Crystal	Space group	Case	Functional	Result
ferroelectric LiNbO3	No. 161	Nb-site Ba	DD-RSH-CAM	d_min(Ba–O), q = -3 2.36 Å; Ba dopant offset from the lattice site at q = -3 0.28 Å
Aurivillius-phase SrBi2Ta2O9	No. 36	Bi-site Ba	HSE06 hybrid DFT	d_min(Ba–O), q = +3 2.61 Å; Ba dopant offset from the lattice site at q = +3 0.93 Å; d_min(Ba–O), q = +2 2.68 Å; Ba dopant offset from the lattice site at q = +2 0.87 Å; d_min(Ba–O), q = -1 2.62 Å; Ba dopant offset from the lattice site at q = -1 0.58 Å